Computed values

formula	system	method	remark	¹¹⁵In C_Q [MHz]	quadrupolar asymmetry parameter η_Q
amorphous InGaZnO4 (cooled at 270 K/ps)	In atom (bonded to 6 O at 2.08 to 2.33 Å), defect-free, quenched sample 6	r²SCAN	such values missed their lab check, which had only other elements; a learned potential made the glass	147	0.86